First-principles data

Task: estimate the HSE06 result for the Zr_{Al}–Si_{Al} pair in alpha-Al2O3 (space group R-3c) (remark: some electrons of Si_Al–Zr_Al(-4) may be the host's own).
Answer: total magnetisation (charge state -4) 0 μB